Calculated properties

germanium [Fd3̄m], (111) cleavage with P replacing Ge atoms at the fracture plane, P coverage 1.79 atoms nm⁻² or 1 per 4 primitive 1×1 cells, no net cell charge, cleavage through a 2.46 Å interlayer gap / r2SCAN+rVV10 on r2SCAN geometries (remark: not checked against measurements; less certain, as the guest may lift the face's reconstruction) / change in relaxed work of separation per P atom (bulk-to-surface segregation energy, negative if embrittling): -1.29 eV / relaxed (W_sep − W_sep,pure)/W_sep,pure: -14.3 % / energy per unit cross-sectional area to cleave into two relaxed surfaces: 2.22 J/m2